DFT results

TaVRuAl (F-43m), neutral Vac_Ta defect, periodic cell with 32 atoms by PBEsol => density of states within about 0.4 eV of the Fermi level 0.604 states/eV per atom, spin polarisation near the Fermi level 28.08 %, net spin moment of the cell 18.91 μB, largest spin moment on one atom 1.852 μB
Ca₂O₂Cl₃ (C2/m) by PBEsol => elastic Debye temperature 235.4 K
TaRuSi(010) slab (Pnma), 5.8 Å slab by HSE06 (remark: doubtful: it includes the strain energy of another functional's geometry) => surface energy 3.17 J/m2
HfTa2NbN4 (P3m1) by r²SCAN+rVV10 => density of states within about 0.4 eV of the Fermi level 0.229 states/eV per atom